Simulation summary

formula  symmetry  case  method  remark  result
WZrS₄  P222₁  -  MS2  doubtful: it includes the strain energy of another functional's geometry  energy relative to the I-4 order -36.38 meV/atom
SrCeH₆  R-3m  -  MACE-MPA-0 (machine-learned potential)  -  lowest optical phonon at the zone centre (negative if imaginary) 102.9 cm⁻¹
Mn₄Ir₃RhSi₄  Pm  -2.4% uniaxial strain parallel to [010]  PBEsol  -  density of states within about 0.4 eV of the Fermi level 0.530 states/eV per atom; spin polarisation near the Fermi level -16.79 %; largest spin moment on one atom 3.339 μB
Hf₂Ti₅IrSi₈  Pm  ε_biax = +1.2% in the (010) plane  PBE  -  theoretical band gap 0.00 eV
Ta₄TiNbC₂N₄  P3m1  -  MACE-MPA-0 (machine-learned potential)  -  volume 10.9 Å³/atom
Ho2EuWB7  Cmcm  -  PBE+U  -  energy of formation -0.42 eV/atom
ordered Sn₀.₅Ge₂.₅N₄  Pm  ε_biax = -2.4% in the (001) plane  r²SCAN  -  theoretical band gap 2.11 eV
K2TaSbO6  R-3  on the lattice of Ag2TaSbO6  PBE  without LO-TO splitting  top optical phonon 920 cm-1
alpha-quartz silica  P3₂21  -  SevenNet-0 (machine-learned potential)  -  energy relative to the C2221 structure 5.44 meV/atom
Mg₆CuSn  Amm2  ε_biax = +3% in the (001) plane  PBE  doubtful  energy relative to the unstrained cell 7.115 meV/atom
WTi2V2C5  R3m  -  PET-MAD-S 1.6 (machine-learned potential)  -  energy of formation -0.64 eV/atom
Mn₂HgSeTe₂  P3m1  -  SevenNet-0 (machine-learned potential)  not the ground state  shear modulus (Hill average) 9.99 GPa; Young's modulus (Hill average) 27.86 GPa; elastic constant C11 59.03 GPa; elastic constant C12 35.61 GPa; elastic constant C13 34.45 GPa; elastic constant C33 70.73 GPa